DFT results

At the r2SCAN+rVV10 with HSE06 band edges level, orthorhombic SrCaSi(101)/orthorhombic ZnSiN2(120) shows a valence offset (film less substrate) of 2.42 eV and a conduction offset (film less substrate) of -1.62 eV. At the derived from HSE06 and from an estimate of the branch point (r2SCAN+rVV10) level, cubic InAl3P4 (P-43m) shows a shifted height of the branch point above the conduction-band bottom of -1.316 eV. At the r2SCAN+rVV10 with HSE06 band edges level, rhombohedral MoS2(0001)/hexagonal BeO(0001)B, coincidence cell 2 shows a valence offset (film less substrate) of 1.94 eV and a conduction offset (film less substrate) of -6.24 eV. According to HSE06, monoclinic Ba2CuO2Se (C2/m) has a calculated least direct gap of 1.69 eV.